First-principles data

According to r²SCAN+U, actinium cobalt manganese oxide (Ac₂CoMnO₆) (space group Fm-3m) has a formation energy per atom of -2.85 eV/atom.